Calculated properties

Calculations on the reaction cyclo[C(CHCH3)CHCHCHCHCH]* → cyclo[C(CHCH2)CHCHCHCHCH]* + H* on Ru(0001) precovered with 2.0 CN per nm² (lateral cell area: 1.02 nm²) with harmonic transition-state theory on optB88-vdW//rev-vdW-DF2 (remark: the same calculation in rev-vdW-DF2 missed its lab check on clean surfaces' barriers) yield a log10 of the forward rate constant in s⁻¹ at 200 °C of 5.7, a log10 of the forward rate constant in s⁻¹ at 300 °C of 7.0, a log10 of the forward rate constant in s⁻¹ at 400 °C of 7.9 and a log10 of the backward rate constant in site⁻¹ s⁻¹ at 300 °C and unit coverages of 4.5.
Calculations on the H-transfer step from adsorbed MoO(C2H5)Cl3 to the Mo(110) surface, MoO(C2H5)Cl3* → MoO(C2H4)Cl3* + H* with harmonic transition-state theory on optB88-vdW//rev-vdW-DF2 (remark: the same calculation in rev-vdW-DF2 missed its lab check on barriers; only an estimate, as no saddle converged) yield a log10 of the forward rate constant in s⁻¹ at 200 °C of 12.6, a log10 of the forward rate constant in s⁻¹ at 300 °C of 12.6, a log10 of the forward rate constant in s⁻¹ at 400 °C of 12.6 and a log10 of the backward rate constant in site⁻¹ s⁻¹ at 300 °C and unit coverages of 4.8.